Formula	Case	Functional	Remark	Atomic s spin population ρs in the PAW sphere [electrons]	l = 1 projected spin population in the atom's PAW augmentation sphere [electrons]	on-site d spin population (PAW sphere) [electrons]
low-density a-InGaZnO4 (ρ = 5.53 g/cm³)	In atom (neighbours O at 2.10, 2.10, 2.13, 2.18 and 2.21 Å; nearest metal Ga at 2.91 Å; 4.75 Å from the defect) at an O vacancy (charge +1; the missing O was bonded to 2 In and 1 Ga; nearest metals In at 2.0 Å, Ga at 2.0 Å, In at 2.7 Å, Ga at 2.9 Å and Zn at 3.3 Å)	HSE06 on r²SCAN geometries	a learned potential made the glass; this form is never the stable one in HSE06	0.003	0.002	0.001